Simulation summary

InP (110) surface, bare before adsorption, with 5.4 × 10¹⁴ H atoms/cm² adsorbed, 1.47 nm² cell
functional: r2SCAN+rVV10
remark: from a provisional projection
average ICOHP of the H-P bonds for added H coordinated to 1 P: -6.39 eV
ICOBI bond index of the H–P bonds, averaged over added H with P coordination number 1: 0.96